Calculated properties

3-hexyne adsorbed on bare Cu2O(111), molecular adsorbate, areal density 0.81 nm⁻²
functional: r2SCAN+rVV10
remark: the surface is metastable, as it has a lower form; a bond of the surface opens
surface distortion energy: 2.55 eV
adsorbate contribution to the deformation energy: 3.23 eV
ΔE$_{int}$ of the deformed adsorbate and slab: -7.75 eV
nonlocal dispersion component of E$_{ads}$: -0.46 eV